DFT results

Crystal & Space group & Case & Method & Remark & Result \\
\hline
InAl7N8 & Cm, No. 8 & P_i center, atomically ordered alloy & DFT-HSE06 & the guest may have taken a host atom's site & distance from the P atom to its nearest neighbour, N (charge +5) 1.66 Å \\
YAl3N4 & Cm, No. 8 & P_Y center, atomically ordered alloy & DFT-r2SCAN & - & distance from the P atom to its nearest neighbour, N (charge +2) 1.66 Å; displacement of the P atom from the lattice site (charge +2) 0.04 Å; distance from the P atom to its nearest neighbour, N (charge 0) 1.67 Å; displacement of the P atom from the lattice site (charge 0) 1.02 Å \\